| crystal | space group | functional | energy at which optical absorption first reaches 10 per micrometre [eV] | R at 589 nm [%] | refractive index at 589 nm | 589 nm extinction coefficient | refractive index at 193 nm | 193 nm extinction coefficient |
|---|---|---|---|---|---|---|---|---|
| Na2PbSiSe4 | I-42m | DD-r²SCANH | 2.694 | 19.93 | 2.613 | 0.000 | 1.928 | 1.693 |